| formula | symmetry | system | theory | remark | result |
|---|---|---|---|---|---|
| pristine surface of amorphous InGaZnO₄ | - | surface Ga atom (bonded to 5 O; 4.1 Å below the adsorbate-free surface's top heavy atom) beside reacted GaMe3 (split into C2H6Ga (on O) and CH3 (on Ga)), surface coverage 0.86 nm⁻² | r²SCAN ΔSCF on r²SCAN+rVV10 geometries | its lab check passed, but had no case like this; one small patch, and a learned potential made the glass; other products may be lower | Ga 2p3/2 core-level shift with respect to the substrate line 0.21 eV; Ga 2p3/2 initial-state shift vs. the substrate line 0.12 eV; final-state (screening) contribution to the Ga 2p3/2 binding energy shift from the substrate line 0.09 eV |
| Si (silicon) | - | interstitial K atom (Kᵢ), optimal growth conditions for doping, K at -0.28 eV on a chemical-potential scale where the pure element is 0 | r²SCAN with HSE06 band edges + a hydrogenic model with r²SCAN's band mass | a lower state may be missing; not checked against measurements | energy of formation for net charge 0 with the electron chemical potential at the VBM 5.17 eV |
| a-Hf₂Si₂O₅N₂ | - | reaction Hf-O + H2O → Hf-OH + H-O of one molecule with one Hf-O bond, at the bond with the most stable TS found | PBE0-D3(BJ) on r²SCAN+rVV10 geometries | barely checked against measurements; a learned potential made the glass; probably about 0.2 eV too low, to judge by coupled cluster on molecules; the search is unsure in glasses with a metal; the attacked bond doesn't fully break | energy barrier relative to the most stable pre-reaction complex at the bond 0.83 eV |
| the reaction SiF2I2* → SiF2I* + I* on Si-terminated MnP-type RhSi(011) (axes b < a < c) | - | - | harmonic transition-state theory on optB88-vdW//rev-vdW-DF2 | the same calculation in rev-vdW-DF2 missed its lab check on barriers | log10(kf/s⁻¹) at 200 °C 11.8; log10(kf/s⁻¹) at 300 °C 12.0; log10(kf/s⁻¹) at 400 °C 12.2; log10(k_rev/s⁻¹) at 300 °C, per site at unit coverages -1.0; log10 of the reaction probability per gas-surface collision at 300 °C 0.0 |
| sublimation 1/2 In2(mmp)2(Me)4(s) → InC7H17O2(g) | - | 2 formula units per primitive cell of the P21/c molecular crystal | r²SCAN+rVV10//rev-vdW-DF2 | the same calculation in rev-vdW-DF2 missed its lab check on differences between like compounds | electronic energy change on sublimation (no vibrational terms) 156.3 kJ/mol; ΔH_sub(298 K) estimated as ΔE_static − 2RT 151.3 kJ/mol |
| gas-phase ion-pair formation e⁻ + TeHMe → TeMe⁺ + H⁻ + e⁻ | - | - | PBE0-D3(BJ)//ωB97X-D3(BJ) | not checked against measurements | thermochemical onset at 0 K 10.36 eV |
| rutile magnesium fluoride | P4₂/mnm, no. 136 | interstitial O atom (Oᵢ), optimal growth conditions for doping, O at -1.1 eV on a chemical-potential scale where the pure element is 0 | r²SCAN with HSE06 band edges | a lower state may be missing; an unsure finite-size correction; not checked against measurements | energy of formation for net charge +2 with the electron chemical potential at the VBM 2.96 eV |
| GaHI⁺ → H⁺ + GaI in the gas phase | - | - | ωB97M-V//ωB97X-D3(BJ) | not checked against measurements | energy of dissociation at 0 K 7.30 eV |
| α-quartz SiO2 | P3221 | As on Si's site next to interstitial O, in its lowest form at each charge | DD-r²SCAN | not checked against measurements | lowest principal elastic dipole moment at charge +1 and EF = Ev (positive sign: defect expands the lattice) -2.9 eV; middle eigenvalue of the elastic dipole tensor, charge state +1, EF at the valence band maximum (positive for lattice expansion) -0.9 eV; maximum principal elastic dipole, charge +1, EF − E_VBM = 0 (positive for expansion) 11.9 eV |
| 4H-silicon carbide | - | vacancy–As defect pair (V_C–As_Si), on a hexagonal Si lattice site and a quasi-cubic C lattice site, total spin moment 1 μB in the 0 charge state and 0 μB in the -1 charge state | HISS | such values missed their lab check | PL band width W(0 K) for hole capture by the -1 state 0.36 eV |
| amorphous ternary oxide containing indium and gallium in a mole ratio of 1 to 1 | - | In atom (bonded to 6 O at 2.07 to 2.22 Å), quenched sample no. 3, free of defects | r²SCAN | such values missed their lab check, which had only other elements; a learned potential made the glass | C_Q (e²qQ/h) of ¹¹⁵In 161 MHz; η (EFG) 0.68 |
| gas-phase reaction AuMe(thf) → AuMe + THF | - | thf: tetrahydrofuran | a collision-limit estimate on PBE0-D3(BJ) | not checked against measurements | log10(k∞,max/s⁻¹) at 200 °C 8.7; log10(k∞,max/s⁻¹) at 300 °C 10.3; log10(k∞,max/s⁻¹) at 400 °C 11.3 |
| hexagonal lanthanum oxide | P-3m1, no. 164 | interstitial Ag atom (Agᵢ) | HSE06 | a lower state may be missing; this method missed its lab check on levels | no-phonon line energy for electron trapping by the defect in charge state +2 4.50 eV; Franck–Condon shift for electron capture at charge +2 1.05 eV; mean phonon energy of the q → q − 1 electron-capture transition with q = +2 54 meV; lower bound to the Huang-Rhys S factor for electron capture at a centre in charge state +2 19.6; classical electron capture barrier for charge state +2 2.82 eV; Eem (radiative e⁻ capture, initial charge +2) 3.45 eV |
| entrance-channel complex of the gas-phase Ru(C₆H₆) + SiH₂Cl₂ → RuH(SiHCl₂)(C₆H₆) oxidative addition | - | 2S+1 = 3 | ωB97X-V | - | overall charge on the first reactant's atoms by Hirshfeld (stockholder) partitioning 0.04 e; sum of atomic spin populations over the first reactant 2.00 |
| CuAl2 | I4/mcm | Al vacancy | r²SCAN | not checked against measurements | migration volume ΔVm along [001] 3.0 Å3; attempt frequency ν* along the c axis (Vineyard) 2.5 THz; magnitude of the imaginary frequency at the saddle point along c 3.7 THz |
| an isolated pair of neutral Ar and Pb atoms | - | lowest electronic state found, relative to the separate atoms | scalar-relativistic MP2 | not checked against measurements | interaction energy at a separation of 0.4 Å 4015.5 eV; interaction energy at a separation of 0.45 Å 2858.6 eV; interaction energy at a separation of 0.5 Å 2091.2 eV; interaction energy at a separation of 0.6 Å 1199.3 eV; interaction energy at a separation of 0.7 Å 713.9 eV; interaction energy at a separation of 0.8 Å 436.0 eV |
| anatase (titanium dioxide) | - | Fe incorporated on the Ti sublattice (Fe_Ti), charge -2, spin 2, about D2d symmetry, nucleus: Ti with 6 O at 1.83 to 2.00 Å, 3.75 Å from the atom with the most spin, mean of 4 alike | PBEsol on HSE06 geometries | - | net unpaired spin inside the atomic Voronoi polyhedron 0.009 electrons |
| amorphous 1:3:6 indium-gallium-zinc oxide | - | O atom (bonded to 1 In, 1 Ga and 1 Zn; 3.21 Å from the defect) at an O vacancy holding one H (charge -1; as H on metal; the missing O was bonded to 1 Ga and 3 Zn; nearest metals Ga at 1.8 Å, Zn at 1.9 Å, Zn at 2.2 Å, Zn at 2.6 Å and Zn at 3.3 Å) | r²SCAN | not checked against measurements; a learned potential made the glass; metals trap two of the electrons, and in HSE06 such forms are almost never as stable as charge +1; without the cell's charged background, about 0.2 eV higher per unit of positive charge; with the core hole its sign may differ | O 1s XPS binding energy shift (initial-state approximation) referenced to the mean of all O sites in the defect-free film -0.36 eV; initial-state O 1s core-level binding energy shift relative to the same atom in the defect-free structure 0.09 eV |
| monoclinic HfO2 | P21/c | As on Hf's site, net spin 0 μB at charge -3 and 1 μB at charge -4 | HISS | one charge is never the lowest (negative U); the same atoms are lower as another defect; a lower electronic state was found; it has rearranged away from the named sites; such values missed their lab check | vertical electron photoionization energy of the defect in charge state -4 3.41 eV |
| interstitial O atom at the Ti(0001)/CoSi₂(111) coincidence interface with Si termination on the CoSi₂ side | - | A = 0.86 nm² per solute, coincidence lattice of 7:12 surface meshes, azimuthal rotation 10.9°, Ti strained by -2.2% and -2.2% | PBEsol | the same calculation in r2SCAN missed its lab check; an idealized interface, with no sites tried inside the Ti; the partner has distorted; the fracture surfaces are metastable; the interface was relaxed in a higher electronic state; the conductor would break within itself first | ΔW_sep per solute atom (Rice-Wang), solute on the CoSi₂ fracture surface, negative for embrittlement 3.27 eV |
| hydrogen-terminated germanium (100)-(2×1) with one hydrogen atom at each end of every dimer | - | band of the antisymmetric deformation of CH3 bonded to N (4 modes per cell) at the reacting site after the step Ge-H* + SiMe3(NMe2) → Ge-NMe2* + SiHMe3, computational cell 1.3 nm² in area | rev-vdW-DF2 | not checked against measurements; the product may have lower forms | IIR per cell (E ⊥ surface) 4.7 km/mol |
| Ir (iridium) | - | vacancy-assisted diffusion of substitutional In on Ir sites, path: the lowest for long-range travel | r²SCAN | the same calculation in PBEsol missed its lab check | migration volume ΔVm = ∂Em/∂P 3.5 Å3; biaxial strain sensitivity of the activation energy for migration, (111) plane, tension positive, signed minimum over orientations -169 meV/%; maximum ∂Em/∂ε_biax over orientations, (111) plane, tensile strain positive -79 meV/%; smallest signed change in migration barrier per unit tensile strain over all orientations, uniaxial stress along [100] -196 meV/%; max. dE_m/dε over orientations (uniaxial stress ∥ [100], tensile ε > 0) 61 meV/% |
| *CH₃CH₂CH₃ → *CH₃CHCH₃ + *H on C54-TiSi₂(111) (Si-terminated) | - | - | harmonic transition-state theory on RPBE//rev-vdW-DF2 | the reactant is unbound in this method, so this means little | log10(kf/s⁻¹) at 200 °C -6.7; log10(kf/s⁻¹) at 300 °C -3.6; log10(kf/s⁻¹) at 400 °C -1.3 |
| an intermediate of the gas-phase ligand exchange IrF6 + Al(CH3)3 → Ir(CH3)F5 + Al(CH3)2F | - | quartet, whose only reacting bonds are the old Ir-F and the new Al-F | r²SCAN-D4//ωB97X-D3(BJ) | not checked against measurements; strong spin-orbit coupling is left out | enthalpy minus the summed enthalpies of the isolated reactants, all at 298 K -189.9 kJ/mol |